Simulation summary

tantalum vanadium boride (TaV$_2$B$_6$) (P6/mmm, no. 191), (10-10) face, terminated by VB$_2$ over TaB$_2$ | DFT (r2SCAN) | outer atoms move out from slab middle (V) -0.16 Å | outer atoms move out from slab middle (B) 0.02 Å
(100) defect chalcopyrite ZnIn$_2$Se$_4$ surface, terminated by Se over Se and ZnIn$_2$ | r2SCAN+rVV10 | outer atoms move out from slab middle (Se) 0.10 Å
calcium titanium fluoride (CaTiF$_6$) (Fm-3m, no. 225), (110) face, terminated by 2 F over CaTiF$_2$ | DFT (r2SCAN) | outer atoms move out from slab middle (F) -0.01 Å
AuSn (P21/m), (100) surface, ending in Au over Sn | DFT (r2SCAN) | outer atoms move out from slab middle (Au) -0.22 Å
(10-10) intermetallic WRu$_3$ surface (P6$_3$/mmc, no. 194), terminated by 2 Ru over WRu | DFT (r2SCAN) | outer atoms move out from slab middle (Ru) -0.10 Å
hafnium niobium antimonide (Hf$_2$NbSb) (P4/mmm, no. 123), (101) face, terminated by half a plane of Nb over Hf | DFT (r2SCAN) | outer atoms move out from slab middle (Nb) -0.34 Å
magnesium vanadium oxide (Mg$_3$VO$_4$) (P2/c, no. 13), (10-1) face, terminated by Mg$_3$VO$_4$ over Mg$_3$VO$_4$ | r2SCAN+U | outer atoms move out from slab middle (O) 0.01 Å | outer atoms move out from slab middle (Mg) -0.04 Å | outer atoms move out from slab middle (V) -0.02 Å
WMo (P4/nmm), (001) surface, ending in half a plane of Mo over WMo | DFT (r2SCAN) | outer atoms move out from slab middle (Mo) -0.27 Å
(0001) CrSiTe$_3$ surface (R-3, no. 148), terminated by 3 Te over Si | r2SCAN+rVV10 | outer atoms move out from slab middle (Te) 0.02 Å
(011) intermetallic Co$_4$Ir$_5$ surface (Immm, no. 71), terminated by CoIr$_2$ over Co$_2$Ir | DFT (r2SCAN) | outer atoms move out from slab middle (Ir) 0.00 Å | outer atoms move out from slab middle (Co) -0.11 Å
(11-2) Ba$_6$TeSe$_2$S$_3$ surface (C2/m, no. 12), terminated by Ba over Ba$_4$TeSe$_2$S$_3$ | r2SCAN+rVV10 | outer atoms move out from slab middle (Ba) 0.01 Å
SrBi2Ta2O9 (I4/mmm), (103) surface, ending in half a plane of SrO2 over TaO3 | DFT (r2SCAN) | outer atoms move out from slab middle (O) -0.43 Å | outer atoms move out from slab middle (Sr) -0.24 Å
potassium praseodymium sulfide (KPrS$_2$) (R-3m, no. 166), (10-11) face, terminated by half a plane of K over S | r2SCAN+rVV10 | outer atoms move out from slab middle (K) -0.02 Å
(010) As$_2$S$_3$O$_{12}$ surface (P2$_1$/c, no. 14), terminated by O (out of AsO$_3$) over SO (out of SO$_4$), O (out of SO$_3$), AsO$_2$ (out of AsO$_3$), half a plane of As$_2$O$_2$, O (out of AsO$_3$), SO, SO$_2$ (out of SO$_3$), 3 O (out of SO$_4$), SO$_4$, SO$_3$, SO, AsO$_2$ (out of AsO$_3$) and As$_2$O$_2$ | r2SCAN+rVV10 | outer atoms move out from slab middle (O) -0.09 Å
(010) Ag$_2$CdSiSe$_2$S$_2$ surface (Fmm2, no. 42), terminated by half a plane of Ag over Se | DFT (r2SCAN) | outer atoms move out from slab middle (Ag) -0.81 Å
(110)-oriented double perovskite Ba2MgUO6 surface, top layer a half layer of O, then Ba2MgUO2 | DFT (r2SCAN) | outer atoms move out from slab middle (O) -0.20 Å
(101) InGeTaS$_5$ surface (P-1, no. 2), terminated by 3 S over InS$_2$ | DFT (r2SCAN) | outer atoms move out from slab middle (S) 0.02 Å
lanthanum cobalt arsenide (LaCo$_2$As$_2$) (I4/mmm, no. 139), (101) face, terminated by half a plane of La over Co | DFT (r2SCAN) | outer atoms move out from slab middle (La) -0.24 Å
(110) intermetallic ScHfCoIr surface (F-43m, no. 216), terminated by ScHfCoIr over ScHfCoIr | DFT (r2SCAN) | outer atoms move out from slab middle (Sc) 0.13 Å | outer atoms move out from slab middle (Hf) -0.05 Å | outer atoms move out from slab middle (Co) -0.20 Å | outer atoms move out from slab middle (Ir) -0.20 Å
(100) intermetallic PtPb$_3$Bi surface (P4$_2$/mnm, no. 136), terminated by Pb over Bi and Pb | r2SCAN+rVV10 | outer atoms move out from slab middle (Pb) -0.21 Å
Mg3Pd4Ga (I4/mmm), (001) surface, ending in half a plane of MgGa over 2 Pd | DFT (r2SCAN) | outer atoms move out from slab middle (Mg) -0.17 Å | outer atoms move out from slab middle (Ga) -0.43 Å
(10-10) intermetallic TlBi$_2$ surface (P6/mmm, no. 191), terminated by half a plane of Tl over Bi | r2SCAN+rVV10 | outer atoms move out from slab middle (Tl) -0.23 Å
(10-1) intermetallic Y$_4$Mg$_3$Ru$_2$ surface (P2/m, no. 10), terminated by half a plane of Mg over YMg | DFT (r2SCAN) | outer atoms move out from slab middle (Mg) -0.07 Å
manganese silicide (MnSi$_2$) (P4/mmm, no. 123), (101) face, terminated by Si over Mn | DFT (r2SCAN) | outer atoms move out from slab middle (Si) -0.20 Å